Calculated properties

Calculations on the gas-phase dissociative ionization e⁻ + SnCl4(NCMe) → SnCl3(NCMe)⁺ + Cl + 2 e⁻ (NCMe: acetonitrile) with ωB97M-V//ωB97X-D3(BJ) (remark: not checked against measurements) yield a thermochemical reaction threshold ΔE(0 K) of 10.16 eV.
With optB88-vdW//rev-vdW-DF2, we obtain for surface decomposition of TaCl4* to TaCl3* + Cl* on the Si termination of TaSi2(10-12) (remark: the same calculation in rev-vdW-DF2 missed its lab check; the top lies below the separated reactants or products) an E_TS − E_IS, with the adsorbed reactant as initial state of -0.01 eV.